First-principles data

The reaction O-H* + Zr(NMe2)4 → O-Zr(NMe2)3* + HNMe2 (Zr(NMe2)4 = tetrakis(dimethylamido)zirconium) at a full inhibitor layer of acetic acid (bound by AcOH + OH* → C2H3O2* + H2O; 3.4 per nm²), less one molecule per cell, on amorphous SiO2 with 4.1 OH per nm² (1.45 nm² cell, gas at 10 Pa) was studied in transition-state theory on ωB97M-V//r2SCAN+rVV10 (remark: not checked against measurements; from a constrained structure, not a true saddle; one patch of a glass that a learned potential made; the slab has a lower form; with estimated vibrations), where its activation energy for reaction out of the adsorbed state from the Arrhenius equation at 250 °C equals 0.16 eV, its log10(k/s⁻¹) from the adsorbed state at 250 °C equals 11.5, its log10 of the rate constant of the reverse reaction in s⁻¹ at 250 °C equals -2.4 and its log10 of the reactive sticking probability at 250 °C equals -1.4.